With DFT-r2SCAN, we obtain for the recoil ejection of Cl from the surface of dimerized Si(100) (2×1) carrying 0.8 Cl atoms/nm² on former OH sites of an adlayer of one OH and one H per dimer, with all OH lined up on one side of the row (primary knock-on atom Cl, 0.14 Å deeper than the outermost atom, 1 Cl–Si bond to the slab, directed along the normal toward vacuum, 1.18 nm² cell, 0 K) (remark: on a coarse k-mesh that may miss the band edges) a calculated band gap of the slab (before the kick) of 1.59 eV.